Task: estimate the r2SCAN+rVV10 result for a surface Al atom (bonded to 8 Al, and to Mo of the adsorbate; level with the adsorbate-free surface's top heavy atom; one of 2 alike) beside the adsorbed product of the step MoCl5 → MoCl4* + Cl* on Al(111) (clean surface) (coverage 0.91 per nm²) (remark: the product may have lower forms).
Answer: length of the shortest aluminum–aluminum bond 2.75 Å, longest Al-Al bond distance 2.85 Å and Al–Mo(ads) bond length 2.58 Å